Crystal & Functional & Hole capture barrier height [eV] \\
\hline
Be point defect in the Al$_{8}$Ga$_{28}$N$_{36}$ host & HSE06 configuration-coordinate curves (equal parabolas), with PBE+U band edges corrected to HSE06 & 0.00142 \\
Hg paired with S in Ga$_{32}$In$_{4}$N$_{36}$ & HSE06 configuration-coordinate curves (equal parabolas), with PBE+U band edges corrected to HSE06 & 0.0421 \\
As point defect in the Al$_{9}$Ga$_{27}$N$_{36}$ host & HSE06 configuration-coordinate curves (equal parabolas), with PBE+U band edges corrected to HSE06 & 0.106 \\
C point defect in the Al$_{1}$Ga$_{35}$N$_{36}$ host & HSE06 configuration-coordinate curves (equal parabolas), with PBE+U band edges corrected to HSE06 & 0.228 \\
Hg point defect in the Al$_{17}$Ga$_{13}$In$_{6}$N$_{36}$ host & HSE06 configuration-coordinate curves (equal parabolas), with PBE+U band edges corrected to HSE06 & 0.637 \\